DFT results

BPSG with an atomic ratio B:P:Si = 3:2:14 (modeled as Si₂₈B₆P₄O₇₅), reaction Si-O + HCl → Si-Cl + H-O of one molecule with one Si-O bond, mean from a sample of 3 typical bonds / r²SCAN+rVV10 (remark: barely checked against measurements; the glass is a bond-switching model; probably about 0.2 eV too low, to judge by coupled cluster on molecules; at some sites the attacked bond doesn't fully break) / energy of the transition state with respect to the separated reactants (free molecule and glass): 1.53 eV / E_act with respect to the molecule's most favorable state next to the bond: 1.96 eV